With DFT (r2SCAN), we obtain for Au2Ag2Pt (P-1, no. 2) a density of states at the Fermi level with spin-orbit coupling of 0.29 per eV per atom.
With DFT (r2SCAN), we obtain for Ir4Ce2LiSi3 (P-4m2, no. 115) a density of states at the Fermi level with spin-orbit coupling of 0.95 per eV per atom.
With DFT (r2SCAN), we obtain for AuPd2AgO4 (P2/m, no. 10) a density of states at the Fermi level with spin-orbit coupling of 0.07 per eV per atom.
With DFT (r2SCAN), we obtain for HfPaNa2Se4 (P2/m, no. 10) a density of states at the Fermi level with spin-orbit coupling of 0.43 per eV per atom.
Calculations on CuNi9Ta2 (P4/mmm, no. 123) with DFT (r2SCAN) yield a density of states at the Fermi level with spin-orbit coupling of 0.45 per eV per atom and a spin-orbit-corrected cohesive energy E_coh of 5.22 eV/atom.
With DFT (r2SCAN), we obtain for PtNi (P2/m, no. 10) a density of states at the Fermi level with spin-orbit coupling of 0.75 per eV per atom and a spin-orbit-corrected cohesive energy E_coh of 4.95 eV/atom.
Calculations on BiCu3 (P-3m1, no. 164) with r2SCAN+rVV10 yield a density of states at the Fermi level with spin-orbit coupling of 0.40 per eV per atom.
Calculations on Ir2TaZrCa (I-4m2, no. 119) with DFT (r2SCAN) yield a density of states at the Fermi level with spin-orbit coupling of 0.53 per eV per atom and a spin-orbit-corrected cohesive energy E_coh of 6.28 eV/atom.
Calculations on Nb2PdSn (Immm) with DFT (r2SCAN) yield a density of states at the Fermi level with spin-orbit coupling of 0.72 per eV per atom.
With DFT (r2SCAN), we obtain for Rh5CoHf6 (Cmmm, no. 65) a density of states at the Fermi level with spin-orbit coupling of 0.73 per eV per atom and a spin-orbit-corrected cohesive energy E_coh of 6.39 eV/atom.
With r2SCAN+rVV10, we obtain for Pd4BiSb12 (Im-3) a density of states at the Fermi level with spin-orbit coupling of 0.53 per eV per atom.
With DFT (r2SCAN), we obtain for SnYbF6 (R-3, no. 148) a density of states at the Fermi level with spin-orbit coupling of 0.58 per eV per atom.
Calculations on Ta2MnSe5 (Cmcm, no. 63) with r2SCAN+rVV10 yield a density of states at the Fermi level with spin-orbit coupling of 0.27 per eV per atom.
With DFT (r2SCAN), we obtain for Pd6HfY (P4/mmm, no. 123) a density of states at the Fermi level with spin-orbit coupling of 0.20 per eV per atom.
With r2SCAN+rVV10, we obtain for CsRhPuS3 (P21/m) a density of states at the Fermi level with spin-orbit coupling of 0.61 per eV per atom.
Calculations on SnTi4ON2 (P-6m2, no. 187) with DFT (r2SCAN) yield a density of states at the Fermi level with spin-orbit coupling of 0.53 per eV per atom.